Calculated properties

## TiVCu4Zn2 (P4/mmm, tetragonal)
r2SCAN results
nearest neighbours (Cu–Zn): 2.55 Å
nearest neighbours (V–Cu): 2.55 Å
nearest neighbours (Ti–Cu): 2.57 Å